First-principles data

bare RuAl(110), surface Ru atom (bonded to 6 Al and 4 Ru, and to 2 C of the adsorbate; 0.2 Å above the adsorbate-free surface's top heavy atom) beside reacted tricarbonyl(2,3-dimethylbutadiene)ruthenium (split into C8H10O2Ru (on Al and Ru) and CO (on Ru)), coverage 1.00 per nm² | r2SCAN on r2SCAN+rVV10 geometries (remark: other products may be lower) | Bader atomic charge q(Ru) in the electronic ground state -0.89 e | QTAIM charge of Ru in the presence of the core hole, including the hole's charge -0.92 e